Computed values

Within transition-state theory on rev-vdW-DF2//r2SCAN+rVV10 (no better than guessing on published processes), the initial uptake of Mo(CO)6 with no inhibitor on bare Mo(110) versus hydroxylated rutile SnO2(110), with 4.7 terminal OH and 4.7 bridging OH per nm² (partial pressure of the precursor: 10 Pa) (remark: this method missed its lab check on sticking probabilities; first steps on ideal surfaces, not a film's selectivity; this approach missed its lab check on selectivity; uptake on Mo(110) may be too high) is found to have an orders of magnitude by which uptake on Mo(110) is faster than on SnO2 at 150 °C of 15.5, an orders of magnitude by which uptake on Mo(110) is faster than on SnO2 at 250 °C of 13.3 and an orders of magnitude by which uptake on Mo(110) is faster than on SnO2 at 350 °C of 11.7.